First-principles data

compound; functional; radiative B coefficient [10⁻¹⁰ cm³/s]; log₁₀ Cp (direct Auger) [cm⁶/s]; energy of the lowest X or L valley above the Γ valley [eV]
GaInSb2 at −2% strain; VASP (mBJ); 0.672; -25.94; 0.247